First-principles data

1. rhombohedral Sr₂ZnTaO₆ (R-3): r²SCAN+D3 net magnetic moment 0.1 μB per atom
2. rhombohedral YCuZn₂Te₄ (R3m): r²SCAN+rVV10 net magnetic moment 0.0 μB per atom
3. KNb2O4F2 (P3221): r²SCAN net magnetic moment 0.0 μB per atom
4. hexagonal YInAl (P6₃/mmc): r²SCAN net magnetic moment 0.0 μB per atom